First-principles data

## Ca$_3$Mg$_6$SnGeSi$_3$ (P6$_3$), carriers: holes, per-atom: 0.1
DFT-r2SCAN results
logarithmic mean energy of the phonons that couple with 0.1 holes per atom in r2SCAN: 13.3 meV